First-principles data

gaseous FeCpH(CO), name: carbonyl(cyclopentadienyl)hydridoiron by binary-encounter-Bethe (BEB) theory on Hartree-Fock orbitals with an ωB97M-V threshold (remark: not checked against measurements; Hartree-Fock's electronic state may differ from DFT's) → kiz (Maxwellian, Te = 2 eV) 5.9e-16 m³/s, kiz (Maxwellian, Te = 3 eV) 3.8e-15 m³/s, kiz (Maxwellian, Te = 5 eV) 2.2e-14 m³/s, kiz (Maxwellian, Te = 10 eV) 1.1e-13 m³/s
gaseous Mo(MeCp)(CO), name: carbonyl(methylcyclopentadienyl)molybdenum by binary-encounter-Bethe (BEB) theory on Hartree-Fock orbitals with an ωB97M-V threshold (remark: not checked against measurements; Hartree-Fock's electronic state may differ from DFT's; a ground state's spin is unsure) → kiz (Maxwellian, Te = 2 eV) 1.7e-15 m³/s, kiz (Maxwellian, Te = 3 eV) 8.6e-15 m³/s, kiz (Maxwellian, Te = 5 eV) 4e-14 m³/s, kiz (Maxwellian, Te = 10 eV) 1.7e-13 m³/s
gaseous PMe2(iPr), name: isopropyldimethylphosphine by binary-encounter-Bethe (BEB) theory on Hartree-Fock orbitals with an ωB97M-V threshold (remark: not checked against measurements) → kiz (Maxwellian, Te = 2 eV) 5.9e-16 m³/s, kiz (Maxwellian, Te = 3 eV) 4e-15 m³/s, kiz (Maxwellian, Te = 5 eV) 2.4e-14 m³/s, kiz (Maxwellian, Te = 10 eV) 1.2e-13 m³/s
gaseous RuI(CO)3, name: tricarbonyliodoruthenium by binary-encounter-Bethe (BEB) theory on Hartree-Fock orbitals with an ωB97M-V threshold (remark: not checked against measurements; Hartree-Fock's electronic state may differ from DFT's) → kiz (Maxwellian, Te = 2 eV) 1e-15 m³/s, kiz (Maxwellian, Te = 3 eV) 6.2e-15 m³/s, kiz (Maxwellian, Te = 5 eV) 3.1e-14 m³/s, kiz (Maxwellian, Te = 10 eV) 1.4e-13 m³/s
gaseous Si2F6, name: hexafluorodisilane by binary-encounter-Bethe (BEB) theory on Hartree-Fock orbitals with an ωB97M-V threshold (remark: not checked against measurements) → kiz (Maxwellian, Te = 2 eV) 1.8e-17 m³/s, kiz (Maxwellian, Te = 3 eV) 2.7e-16 m³/s, kiz (Maxwellian, Te = 5 eV) 3.4e-15 m³/s, kiz (Maxwellian, Te = 10 eV) 3.2e-14 m³/s
gaseous C3H8, name: propane by binary-encounter-Bethe (BEB) theory on Hartree-Fock orbitals with an ωB97M-V threshold (remark: not checked against measurements; its ionization threshold is unsure) → kiz (Maxwellian, Te = 2 eV) 9.1e-17 m³/s, kiz (Maxwellian, Te = 3 eV) 1e-15 m³/s, kiz (Maxwellian, Te = 5 eV) 8.6e-15 m³/s, kiz (Maxwellian, Te = 10 eV) 5.3e-14 m³/s
gaseous SnI4, name: tin tetraiodide by binary-encounter-Bethe (BEB) theory on Hartree-Fock orbitals with an ωB97M-V threshold (remark: not checked against measurements) → kiz (Maxwellian, Te = 2 eV) 1.2e-15 m³/s, kiz (Maxwellian, Te = 3 eV) 8.9e-15 m³/s, kiz (Maxwellian, Te = 5 eV) 5e-14 m³/s, kiz (Maxwellian, Te = 10 eV) 2.2e-13 m³/s
gaseous Ga(SiH3)2, name: bis(silyl)gallium by binary-encounter-Bethe (BEB) theory on Hartree-Fock orbitals with an ωB97M-V threshold (remark: not checked against measurements) → kiz (Maxwellian, Te = 2 eV) 9.4e-16 m³/s, kiz (Maxwellian, Te = 3 eV) 5.2e-15 m³/s, kiz (Maxwellian, Te = 5 eV) 2.6e-14 m³/s, kiz (Maxwellian, Te = 10 eV) 1.1e-13 m³/s
gaseous Si(CF3)Cl2, name: dichloro(trifluoromethyl)silicon by binary-encounter-Bethe (BEB) theory on Hartree-Fock orbitals with an ωB97M-V threshold (remark: not checked against measurements) → kiz (Maxwellian, Te = 2 eV) 1.7e-16 m³/s, kiz (Maxwellian, Te = 3 eV) 1.5e-15 m³/s, kiz (Maxwellian, Te = 5 eV) 1.1e-14 m³/s, kiz (Maxwellian, Te = 10 eV) 6.8e-14 m³/s
gaseous AlH(OH)2, name: hydridodihydroxoaluminium by binary-encounter-Bethe (BEB) theory on Hartree-Fock orbitals with an ωB97M-V threshold (remark: not checked against measurements) → kiz (Maxwellian, Te = 2 eV) 7.2e-17 m³/s, kiz (Maxwellian, Te = 3 eV) 7.9e-16 m³/s, kiz (Maxwellian, Te = 5 eV) 6.4e-15 m³/s, kiz (Maxwellian, Te = 10 eV) 3.9e-14 m³/s
gaseous AlMe2(AsH3), name: (arsine)dimethylaluminium by binary-encounter-Bethe (BEB) theory on Hartree-Fock orbitals with an ωB97M-V threshold (remark: not checked against measurements) → kiz (Maxwellian, Te = 2 eV) 1.9e-15 m³/s, kiz (Maxwellian, Te = 3 eV) 8.1e-15 m³/s, kiz (Maxwellian, Te = 5 eV) 3.4e-14 m³/s, kiz (Maxwellian, Te = 10 eV) 1.3e-13 m³/s
gaseous SnMeI, name: iodo(methyl)tin by binary-encounter-Bethe (BEB) theory on Hartree-Fock orbitals with an ωB97M-V threshold (remark: not checked against measurements) → kiz (Maxwellian, Te = 2 eV) 9.1e-16 m³/s, kiz (Maxwellian, Te = 3 eV) 5.8e-15 m³/s, kiz (Maxwellian, Te = 5 eV) 2.9e-14 m³/s, kiz (Maxwellian, Te = 10 eV) 1.2e-13 m³/s
gaseous P(OMe)2, name: dimethoxophosphorus by binary-encounter-Bethe (BEB) theory on Hartree-Fock orbitals with an ωB97M-V threshold (remark: not checked against measurements) → kiz (Maxwellian, Te = 2 eV) 4.4e-16 m³/s, kiz (Maxwellian, Te = 3 eV) 2.6e-15 m³/s, kiz (Maxwellian, Te = 5 eV) 1.4e-14 m³/s, kiz (Maxwellian, Te = 10 eV) 7.3e-14 m³/s
gaseous GeH3F, name: fluorogermane by binary-encounter-Bethe (BEB) theory on Hartree-Fock orbitals with an ωB97M-V threshold (remark: not checked against measurements) → kiz (Maxwellian, Te = 2 eV) 6.2e-17 m³/s, kiz (Maxwellian, Te = 3 eV) 6.8e-16 m³/s, kiz (Maxwellian, Te = 5 eV) 5.5e-15 m³/s, kiz (Maxwellian, Te = 10 eV) 3.2e-14 m³/s
gaseous CHCl2I, name: dichloroiodomethane by binary-encounter-Bethe (BEB) theory on Hartree-Fock orbitals with an ωB97M-V threshold (remark: not checked against measurements) → kiz (Maxwellian, Te = 2 eV) 4.1e-16 m³/s, kiz (Maxwellian, Te = 3 eV) 3.3e-15 m³/s, kiz (Maxwellian, Te = 5 eV) 2e-14 m³/s, kiz (Maxwellian, Te = 10 eV) 1e-13 m³/s
gaseous SiH(NsBu2), name: (di-sec-butylamido)hydridosilicon by binary-encounter-Bethe (BEB) theory on Hartree-Fock orbitals with an ωB97M-V threshold (remark: not checked against measurements) → kiz (Maxwellian, Te = 2 eV) 8.9e-16 m³/s, kiz (Maxwellian, Te = 3 eV) 6e-15 m³/s, kiz (Maxwellian, Te = 5 eV) 3.6e-14 m³/s, kiz (Maxwellian, Te = 10 eV) 1.8e-13 m³/s